Crystal  System  Theory  Remark  log10 of the uptake selectivity for Si3N4 over SiO2 (ratio of rates) at 150 °C  log10 of the uptake selectivity for Si3N4 over SiO2 (ratio of rates) at 250 °C
amorphous Si3N4 (4.3 NH2 and 4.3 NH per nm²) relative to amorphous SiO2 (4.1 OH per nm²)  initial uptake of HfCl4 after the inhibitor acetic acid (100 Pa; a layer with a one-molecule gap in each cell wherever it stays), p_precursor = 10 Pa  transition-state theory on HSE06-D3(BJ)//r²SCAN+rVV10 (no better than guessing on published processes)  r2SCAN+rVV10 missed its lab check on sticking probabilities; first steps on ideal surfaces, not a film's selectivity; one patch of a glass that a learned potential made; the slab has a lower form; this approach missed its lab check on selectivity; uptake on Si3N4 may be too high; uptake on SiO2 may be too low  0.1  0.4